Simulation summary

With r2SCAN+rVV10, we obtain for a free-standing (110) film of 8 cation layers cut from monoclinic (P21/c) Hf0.5Zr0.5O2 (Hf and Zr in alternate planes, 2×1 cell, bare) (remark: not checked against measurements; the k-mesh can miss a band edge) an ionisation energy (face with the higher vacuum level) of 5.97 eV, an ionisation energy (face with the lower vacuum level) of 5.93 eV, an electron affinity (face with the higher vacuum level) of 1.84 eV, an electron affinity (face with the lower vacuum level) of 1.80 eV and a theoretical band gap (counting any surface states) of 4.13 eV.
With r2SCAN+rVV10, we obtain for an unsupported 8-cation-layer (011) slab cleaved from ferroelectric o-HfO2 (Pca21) (polar axis [001], coverage of 3 H2O per 37 Å² on each face, with 1 H⁺ per 37 Å² shifted from the positive face to the negative face) (remark: not checked against measurements; some molecules are loosely bound and turn easily; sensitive to the arrangement of H; the k-mesh can miss a band edge) an ionisation energy (polarization's positive face) of 6.50 eV, an ionisation energy (polarization's negative face) of 6.58 eV, an electron affinity (polarization's positive face) of 1.50 eV, an electron affinity (polarization's negative face) of 1.58 eV and a theoretical band gap (counting any surface states) of 5.00 eV.
With r2SCAN+rVV10, we obtain for an unsupported 2-cation-layer (111) slab cleaved from ferroelectric o-ZrO2 (Pca21) (c-axis polarization, 4 H2O added to each side of the slab, in-plane cell area 46 Å²) (remark: not checked against measurements; some molecules are loosely bound and turn easily; sensitive to the arrangement of H; the k-mesh can miss a band edge) an ionisation energy (polarization's positive face) of 5.78 eV, an ionisation energy (polarization's negative face) of 6.08 eV, an electron affinity (polarization's positive face) of 1.33 eV, an electron affinity (polarization's negative face) of 1.63 eV and a theoretical band gap (counting any surface states) of 4.45 eV.